First-principles data

At the r2SCAN level, vacancy-mediated migration of Y in niobium subnitride (No. 162) (substitutional on the Nb site, paired with V_Nb) shows a Bader charge of Y (in the lowest state) of 1.49 e, a magnetic moment of Y (in the lowest state) of 0 μB, a relaxation volume (in the lowest state) of 2.3 Å³ and a shortest Y-N distance (in the lowest state) of 2.27 Å.
At the r2SCAN level, Ti on Al's site next to Y on Al's site in wurtzite AlN (P63mc) (charge +1, atom: Y with 5 N at 2.15 to 2.96 Å, part of the defect) shows a Bader charge of Y (ground state) of 1.95 e.
According to r2SCAN, Y on Hf's site next to a vacancy of O in HfZrO4 (Pc) (polar orthorhombic phase, Hf and Zr in alternate (001) planes, charge -1, on the O site with 2 Hf at 2.12 to 2.24 Å and 2 Zr at 2.15 to 2.26 Å, atom: Y with 7 O at 2.17 to 3.03 Å, part of the defect) (remark: the vacancy's electrons may be shared out unevenly) has a Bader charge of Y (ground state) of 2.13 e.
At the r2SCAN level, Y substituted at the Ti position in non-crystalline Ti35Al15N50 (arithmetic mean over sites) (remark: a learned potential made the glass) shows a Bader charge of Y of 1.89 e, a Bader volume of Y of 13.2 Å³, a magnetic moment of Y of 0 μB and a distance from Y to its nearest atom of 2.21 Å.
According to r2SCAN, Y substituted at the W position in non-crystalline W36Si14N50 (arithmetic mean over sites) (remark: a learned potential made the glass) has a Bader charge of Y of 1.85 e, a Bader volume of Y of 13.2 Å³, a magnetic moment of Y of 0 μB and a distance from Y to its nearest atom of 2.19 Å.
At the r2SCAN level, vacancy-mediated migration of Y in molybdenum monophosphide (No. 187) (substitutional on the Mo site, paired with V_Mo) (remark: a structure wasn't relaxed in its final electronic state) shows a Bader charge of Y (at the transition state) of 1.59 e, a magnetic moment of Y (at the transition state) of 0.01 μB, a relaxation volume (at the transition state) of 16.8 Å³, a shortest Y-P distance (at the transition state) of 2.61 Å and a shortest Y-Mo distance (at the transition state) of 3.18 Å.
At the r2SCAN level, the point defect Y(Si) in iridium monosilicide (No. 62) shows a Bader charge of Y of 1.67 e, a magnetic moment of Y of 0 μB, a relaxation volume of 13.9 Å³, a shortest Y-Ir distance of 2.65 Å and a shortest Y-Si distance of 2.92 Å.